Simulation summary

Task: estimate the LDA result for the point defect I_Se (site 3 of 5) in Pb₂Sn₄SSe₅ [P1, no. 1] (substituted fraction x = 1/10).
Answer: substitution energy 0.4 eV